Formula	Symmetry	Theory	Result
Co2RhNiAgAl5	Amm2	r2SCAN	average distance between Ag and its 8 nearest neighbours 2.644 Å
Ag3AuSn4	Cmce	r2SCAN	average distance between Ag and its 8 nearest neighbours 2.863 Å
La12AgAu2Zn6Al3	C2	r2SCAN	average distance between Ag and its 8 nearest neighbours 3.293 Å; average distance between Au and its 8 nearest neighbours 3.242 Å
La3AgAu	Cmcm	r2SCAN	average distance between Ag and its 8 nearest neighbours 3.275 Å